Simulation summary

With r2SCAN meta-GGA, we obtain for the (100) surface of YCo (I41/amd) a WF of 3.18 eV.

Calculations on CuGaO (#139) with r2SCAN meta-GGA yield a ΔE<sub>f</sub> of -0.43 eV/atom.

With r2SCAN meta-GGA, we obtain for GaHf<sub>2</sub>O<sub>4</sub> (#2) a magnetization M of 0.00 μB per atom.

With HSE06 hybrid DFT, we obtain for BaMo3O10 (P21/c) a magnetization M of 0.00 μB per atom.

Calculations on the (110) facet of CsCl-type TiTc with r2SCAN meta-GGA yield a WF of 4.55 eV.

With r2SCAN meta-GGA, we obtain for AgInO(AsO4) (P-1) an atomic volume of 13.3 Å3/atom.

Calculations on Y4CoSi2 (I4/mmm) with r2SCAN meta-GGA yield a crystallographic density D<sub>x</sub> of 4.76 g/cm^3, a signed distance to the hull of all other phases (positive above) of 314 meV/atom, an E<sub>coh</sub> of 4.68 eV/atom and a DOS at the Fermi level of 0.44 per eV per atom.

With the RPA on the bulk modulus (on r²SCAN's orbitals), we obtain for Cs<sub>2</sub>RbScF<sub>6</sub> (#225) a random phase approximation (RPA) bulk modulus B of 38 GPa.